Computed values

Crystal & Symmetry & System & Theory & Remark & Work function φ [eV] \\
\hline
Pd5Au2Te & I4/mmm, no. 139 & (100) face, film thickness 10.2 Å & DFT-r2SCAN & - & 4.88 \\
Zn2Al7 & P-31m, no. 162 & (10-10) face, film thickness 4.2 Å & r2SCAN+D3(BJ) & - & 4.37 \\
W4Cr5 & I4/mmm & (100) surface, 8.9 Å film & DFT-HSE06 & - & 3.81 \\
Mo2ReSSe5 & Cm, no. 8 & nanosheet, 2-layer-thick film & r2SCAN+D3(BJ) & - & 4.07 \\
Ru2AgCu3 & Amm2, no. 38 & (010) face, film thickness 7.5 Å & HISS & - & 4.46 \\
MgTi2C & R-3m, no. 166 & (11-20) face, film thickness 9.2 Å & DFT-PBEsol & - & 3.34 \\
Ba4SnP & P4/mmm, no. 123 & (101) face, film thickness 18.2 Å & SCAN+rVV10 & - & 1.89 \\
La3Ni2Ge2 & Immm, no. 71 & (010) face, film thickness 8.6 Å & r2SCAN+rVV10 & - & 2.81 \\
Mg4Sc3Ag & P4/mmm & (110) surface, 7.4 Å film & DFT (LDA) & - & 3.25 \\
NiCu3 & P-6m2, no. 187 & (11-20) face, film thickness 7.5 Å & DFT-r2SCAN & - & 4.40 \\
TaNb6Co6 & R-3m, no. 166 & (10-11) face, film thickness 4.2 Å & DFT-r2SCAN & doubtful & 4.03 \\
TaNi2Al & - & film, in (110) orientation,, film thickness ~13 Å & DFT-HSE06 & - & 4.48 \\
Sr2Pd2Ag & P4/mbm, no. 127 & (100) face, film thickness 14.8 Å & TM & - & 2.44 \\
NaTiS2 & - & film, in (11-20) orientation,, around 10 angstroms thick, outermost sodium swapped out for potassium & DFT-r2SCAN & - & 2.87 \\
Zr3TiRh4 & P4/mmm & (110) surface, 6.6 Å film & DFT-HSE06 & - & 3.93 \\
Cu2GeSSe2 & Imm2 & (010) surface, 11.5 Å film & DFT-r2SCAN & - & 4.95 \\